DFT results

When C10H4S4 (C2221) is calculated with r2SCAN+rVV10, the me* along c is 5.2 m_e, the electron effective mass along [100] is 9.2 m_e and the electron effective mass along [010] is 14 m_e.
When GaRhCl₆ (C2, no. 5) is calculated with r2SCAN+rVV10, the electron effective mass at 5° from [101] is 1.8 m_e, the electron effective mass along [010] is 5.3 m_e and the electron effective mass at 6° from [101̄] is 23 m_e.
When Cs₂K₂ZnSb₂ (R3̄m, no. 166) is calculated with r2SCAN+rVV10, the in-plane (ab) electron effective mass is 0.28 m_e and the me* along c is 0.30 m_e.
We ran r²SCAN on BaAg₂CuF₆ (P2₁/c, no. 14) and found that its electron effective mass along [010] is 6.7 m_e and its electron effective mass along [100] is 7.5 m_e.
When PaPu₂O₈ (P1, no. 1) is calculated with r²SCAN, the electron effective mass along [100] is 1.9 m_e and the effective electron mass at 6° to the b* axis is 39 m_e.
We ran r2SCAN+rVV10 on BaLaCuTeSe₂ (Cmcm, no. 63) and found that its electron effective mass along [100] is 0.38 m_e, its me* along c is 0.90 m_e and its electron effective mass along [010] is 1.2 m_e.
When Ga₄Se₃S (P6₃mc, no. 186) is calculated with r2SCAN+rVV10, the in-plane (ab) electron effective mass is 0.39 m_e and the me* along c is 0.51 m_e.
We ran r²SCAN on NaMn(CN)₃ (R3̄, no. 148) and found that its in-plane (ab) electron effective mass is 1.4 m_e and its me* along c is 2.9 m_e.
We ran r2SCAN+U+rVV10 on CdMn₂Cl₆ (P3̄1m, no. 162) and found that its in-plane (ab) electron effective mass is 0.55 m_e and its me* along c is 0.81 m_e.
When LaGeSbO₆ (P312, no. 149) is calculated with r²SCAN, the in-plane (ab) electron effective mass is 0.48 m_e and the me* along c is 0.60 m_e.
We ran r²SCAN on HgAlF₅ (Immm, no. 71) and found that its electron effective mass along [100] is 0.59 m_e, its me* along c is 0.60 m_e and its electron effective mass along [010] is 0.66 m_e.
When K₄GeSiSe₆ (P1, no. 1) is calculated with r2SCAN+rVV10, the electron effective mass at 8° from the c axis is 0.71 m_e, the electron effective mass at 18° from [111̄] is 2.6 m_e and the electron effective mass at 5° from [11̄0] is 3.4 m_e.
We ran r²SCAN on RbLiSiH₆ (P312, no. 149) and found that its in-plane (ab) electron effective mass is 0.55 m_e and its me* along c is 0.38 m_e.
When 54R-zinc sulfide is calculated with r²SCAN, the in-plane (ab) electron effective mass is 0.21 m_e and the me* along c is 0.22 m_e. When ZnS (wurtzite, P63mc) is measured, the electron mass is 0.28 m_e (in the basal plane) and the electron mass is 0.28 m_e (along c).
When Nb₂Se₉ (P1̄, no. 2) is calculated with r2SCAN+rVV10, the me* at 11° from a is 0.61 m_e, the effective electron mass at 12° to the b* axis is 2.4 m_e and the me* at 4° from the ab-plane normal is 5.0 m_e.
When delta-ZnAu2(CN)4 (C2/c) is calculated with r²SCAN, the electron effective mass along [100] is 0.64 m_e, the electron effective mass along [010] is 2.1 m_e and the electron effective mass perpendicular to the ab plane is 48 m_e.
We ran r2SCAN+rVV10 on C₈H₁₅Cl₃N₂O₄ (P2₁, no. 4) and found that its electron effective mass along [010] is 5.1 m_e and its electron effective mass along [100] is 23 m_e.
We ran r²SCAN on RbLiBeF4 (P63) and found that its in-plane (ab) electron effective mass is 0.60 m_e and its me* along c is 0.66 m_e.
We ran r²SCAN on Bi₂Cu₂HfO₄S₂ (I4/mmm, no. 139) and found that its in-plane (ab) electron effective mass is 0.24 m_e and its me* along c is 0.56 m_e.
When Bi₂F₇ (P2₁/m, no. 11) is calculated with r2SCAN+rVV10, the electron effective mass along [010] is 3.0 m_e, the electron effective mass at 31° from [101̄] is 7.8 m_e and the electron effective mass at 14° from [101] is 9.6 m_e.
When RbAgTcF₆ (P3̄1c, no. 163) is calculated with r²SCAN, the in-plane (ab) electron effective mass is 15 m_e and the me* along c is 15 m_e.
When C₅H₆AgN₃O₃ (P1, no. 1) is calculated with r2SCAN+rVV10, the electron effective mass at 17° from [011̄] is 2.2 m_e, the me* at 3° from a is 2.4 m_e and the electron effective mass at 14° from [11̄1̄] is 11 m_e.
We ran r2SCAN+rVV10 on CaSn₃Te₄ (Cmmm, no. 65) and found that its electron effective mass along [100] is 0.11 m_e, its me* along c is 0.15 m_e and its electron effective mass along [010] is 0.25 m_e.
When HgGaAlSe₄ (I4̄, no. 82) is calculated with r2SCAN+rVV10, the in-plane (ab) electron effective mass is 0.16 m_e and the me* along c is 0.27 m_e.
When KCaVCl₆ (P3̄1c, no. 163) is calculated with r2SCAN+U+rVV10, the in-plane (ab) electron effective mass is 12 m_e and the me* along c is 12 m_e.
When Pb2Te2O7 (Cm) is calculated with r²SCAN, the electron effective mass at 18° from [101̄] is 0.53 m_e, the electron effective mass along [010] is 1.1 m_e and the electron effective mass at 3° from [101] is 1.5 m_e.
When C₆H₁₄CuN₂O₆ (P2₁, no. 4) is calculated with r2SCAN+rVV10, the electron effective mass along [010] is 21 m_e.
We ran r2SCAN+rVV10 on Rb₃La₂NdTe₆ (C2/m, no. 12) and found that its electron effective mass along [010] is 0.51 m_e, its electron effective mass along [100] is 0.52 m_e and its electron effective mass perpendicular to the ab plane is 0.70 m_e.
When C₂₂H₁₄Cl₂F₄N₆O₂Zn (C2, no. 5) is calculated with r2SCAN+rVV10, the electron effective mass along [100] is 2.8 m_e and the electron effective mass along [010] is 14 m_e.
When K₄BaV₆O₁₈ (R3c, no. 161) is calculated with r²SCAN, the in-plane (ab) electron effective mass is 19 m_e and the me* along c is 18 m_e.
We ran r2SCAN+rVV10 on Cs₂SnOS₂ (C2/m, no. 12) and found that its me* at 14° from a is 0.39 m_e, its me* at 14° from the ab-plane normal is 0.43 m_e and its electron effective mass along [010] is 0.70 m_e.
We ran r2SCAN+rVV10 on LaAgTeSe (P2₁/c, no. 14) and found that its electron effective mass at 14° from [101] is 0.22 m_e, its electron effective mass along [010] is 0.39 m_e and its electron effective mass at 22° from [101̄] is 1.4 m_e.